rev-vdW-DF2 run on RhO(cod) adsorbed on Rh(211), cod: 1,5-cyclooctadiene (remark: this method missed its lab check) finished: ΔE_form (ref. Rh(s), CH4(g), H2O(g), H2(g)) = 6.17 eV
transition-state theory on optB88-vdW//r²SCAN+rVV10 run on a-Al2O3 with a surface OH coverage of 7.2 per nm², reaction Mo(CO)6 → Mo(CO)5* + CO at a full inhibitor layer of (dimethylamino)trimethylsilane (bound by SiMe3(NMe2) + H* → SiC3H9* + C2H7N; 2.7 per nm²), less one molecule per cell,, surface cell area 1.11 nm², p = 10 Pa (remark: not checked against measurements; one patch of a glass that a learned potential made; the slab has a lower form; with estimated vibrations) finished: Arrhenius parameter E_a for the rate constant from the adsorbed state at 250 °C = 1.23 eV, decadic logarithm of the rate coefficient in s⁻¹ for reaction out of the adsorbed state at 250 °C = -0.4, log10 of the back-reaction rate constant in s⁻¹ at 250 °C = 4.2, log10 of the reaction probability at 250 °C = -9.7
hybrid DFT (HSE06) run on C on O's site with added F near the interface of amorphous SiO2 on amorphous InGaZnO4 (model 2), 4.0 Å into the amorphous InGaZnO4 from interface 1 (remark: one site in one model) finished: net spin magnetic moment in charge state +3 = 0.00 μB
DFT (r2SCAN) run on self-localized holes in the peroxide configuration (q = +2) in an amorphous In-Ga-O network with 1 In to every 5 Ga, on atoms no more than a few Å from an O site at the VB top that originally had Ga–O bonds of 1.82 and 2.07 Å and one In–O bond of 2.08 Å (remark: a learned potential made the glass; not checked against measurements, and a related check on crystals missed; a single hole may be bound too weakly; one site in one model; a lower form of another sort isn't counted; the holes would rather be in the valence band) finished: charge-state transition level (+2/+1) under the CBM = 2.24 eV, charge-state transition level (+2/+1) referenced to the VBM = -0.15 eV
ωB97M-V/SMD//B3LYP-D4 with no outer waters run on aqueous [Cr(HO2)3(H2O)3], octahedral, quartet, ligand bound by 3 O, protonated at O ×3; ligand, in any protonation state: peroxide finished: highest occupied orbital eigenvalue ε_H = -9.459 eV, LUMO energy (may be a diffuse state) = 0.639 eV, continuum solvation free energy ΔG_solv = -213.8 kJ/mol, dipole moment μ = 14.08 D
r²SCAN+rVV10 run on amorphous HfO2 film surface carrying 6.7 fluorine atoms per nm², ligand transfer F* + Zn(CH3)2 → CH3* + ZnF(CH3), which hands CH3 to a top Hf atom (originally bonded to 5 F and 1 O), periodic surface cell, 1.19 nm² in area (remark: one patch of a glass that a learned potential made; the surface is metastable, as it has a lower form) finished: ZPE correction to the activation energy from the adsorbed state = -0.05 eV, ZPE correction to the transition-state energy (vs. separated reactants) = 0.01 eV, zero-point correction to the adsorption energy before reaction = 0.05 eV, ZPE correction to the reaction energy (separated reactants → separated products) = 0.00 eV
harmonic transition-state theory on rev-vdW-DF2 run on the reaction Ru(acac)2(CO)* → Ru(acac)(CO)* + acac* on Ru(10-15), acac: acetylacetonate (remark: this method missed its lab check on barriers; the barrier may be far too high, as the path may not begin at the reactant's lowest pose; no saddle, and the path may rise further) finished: decadic logarithm of the forward rate coefficient in s⁻¹ at 200 °C = 8.3, decadic logarithm of the forward rate coefficient in s⁻¹ at 300 °C = 8.8, decadic logarithm of the forward rate coefficient in s⁻¹ at 400 °C = 9.2, log10 of the reverse reaction rate per site in s⁻¹ at unit coverages and 300 °C = 1.3
r²SCAN ΔSCF on r²SCAN+rVV10 geometries run on α-cristobalite SiO2(101) surface with 4.9 single silanol groups per nm², N atom (in C5H9N2, which has no bond to the surface; bonded to 3 C; one of 2 alike) of reacted 1,3-dimethylimidazol-2-ylidene (turned into C5H9N2 (with H from the slab, with no bond to the surface)), adsorption density 0.61 nm⁻² (remark: its lab check passed, but had no case like this; other products may be lower) finished: E_B(N 1s) (adsorbate-free surface E_vac = 0, calibrated to one experimental line) = 407.70 eV
RPBE//r²SCAN+rVV10 run on rearranged form of amorphous Si3N4 with F and NH, after replacing 5.2 N per nm² by 3 F each, reaction N(surface) + 3 HF(g) → 3 F(surface) + NH3(g), periodic surface cell, 1.16 nm² in area (remark: not checked against measurements; a rebuilt layer, which a real surface needn't reach; its edge-sharing tetrahedra may be unusually reactive; one patch of a glass that a learned potential made) finished: average reaction energy from zero to this coverage = -2.70 eV, mean energy change of the reaction on going from 3.4 nm⁻² to this coverage = -1.50 eV
scalar-relativistic r²SCAN run on an isolated pair of neutral K and Sr atoms, lowest electronic state found, relative to the separate atoms (remark: not checked against measurements) finished: interaction energy at a separation of 0.25 Å = 7882.1 eV, interaction energy at a separation of 0.3 Å = 5167.3 eV, interaction energy at a separation of 0.35 Å = 3597.2 eV, interaction energy at a separation of 0.4 Å = 2562.6 eV, interaction energy at a separation of 0.45 Å = 1816.7 eV, interaction energy at a separation of 0.5 Å = 1325.2 eV
r²SCAN+rVV10 run on a single Ru adatom on monolayer 1T-HfS2, unreacted with the surface (remark: this method missed its lab check) finished: energy gain on adsorption of an isolated atom, E(slab) + E(free atom) − E(adatom/slab) = 4.53 eV
DFT-PBEsol run on zincite (zinc(II) oxide), diffusion of the Si_Zn-V_Zn complex, path: the lowest for long-range travel within one plane, charge 0 (remark: a rival form or path lies close; not checked against measurements) finished: migration volume ΔV_m = ∂E_m/∂P = -3.1 Å^3, rate of change of the diffusion barrier with equibiaxial tensile strain in the (001) plane = 11 meV/%, min. dE_m/dε over orientations (uniaxial stress ∥ [100], tensile ε > 0) = -7 meV/%, upper limit over orientations of the slope of hopping barrier versus tensile strain, uniaxial loading along [100] = 23 meV/%